Simulation summary

[r2SCAN+U] Ba1 F9 Fe2 Na1 (P2_1/c, No. 14): hole mass (at 9° from a) = 6.0 m_e, hole mass (at 9° from the normal to the ab plane) = 33 m_e
[r²SCAN] Cu8 Ga1 Zn2 (C2/m, No. 12): states at the Fermi level per eV per atom of its element (Cu 3d) = 0.088, states at the Fermi level per eV per atom of its element (Zn 3d) = 0.008, states at the Fermi level per eV per atom of its element (Ga 4s) = 0.094, states at the Fermi level per eV per atom of its element (Ga 4p) = 0.48
[r2SCAN + SOC] H5 N1 O7 S2 (P2_1/c, No. 14): valence spin splitting = 0.00 meV, valence spin splitting coefficient α = 0.00 eV Å, conduction spin splitting = 0.00 meV, conduction spin splitting coefficient α = 0.00 eV Å
[r²SCAN] Pd2 Si1 (P-62m, No. 189): reflectance (450 nm) = 57 %, reflectance (550 nm) = 50 %, reflectance (633 nm) = 51 %, reflectance (650 nm) = 50 %